Calculated properties

the product complex of the gas-phase ligand exchange RhF6 + Ga(CH3)3 → Rh(CH3)F5 + Ga(CH3)2F, quartet | ωB97X-D3(BJ) | Rh-F bond length (bond that breaks during the reaction) 4.03 Å | Mayer bond order for the rhodium–fluorine bond that undergoes cleavage in the reaction 0.00 | Ga-C bond length (bond that breaks during the reaction) 4.79 Å | Mayer bond order for the gallium–carbon bond that undergoes cleavage in the reaction 0.00 | d(Rh–C) for the bond formed by the reaction 2.02 Å | Rh–C Mayer BO (bond made in the reaction) 0.95